Calculated properties

HISS gives Al2CuAg2(11-20) (space group R3m) (7.1 Å film) a density of states within about 0.2 eV of the Fermi level of 0.279 states/eV per atom.
GAM gives Cu substituting for Pd in LaPd2Ge (space group Pnma) (1 in 16) a density of states within about 0.4 eV of the Fermi level of 0.511 states/eV per atom.